Crystal  Method  Remark  BDE(0 K) [eV]
vapor-phase elimination of atomic H from MoO₂H₂ to give MoO₂H  CCSD(T)//ωB97X-D3(BJ)  not checked against measurements; some of this molecule's thresholds have a large triples correction  3.04
vapor-phase elimination of atomic Br from MnOBr₂ to give MnOBr  B2GP-PLYP-D3(BJ)//ωB97X-D3(BJ)  not checked against measurements; spin-contaminated  1.76
the gas-phase dissociation ZrCp(OH) → Zr(OH) + Cp  r²SCAN-D4//ωB97X-D3(BJ)  not checked against measurements  4.63
the gas-phase dissociation FeCpMe(CO) → FeCpMe + CO  B2GP-PLYP-D3(BJ)//ωB97X-D3(BJ)  not checked against measurements; a structure keeps a stray imaginary mode  0.90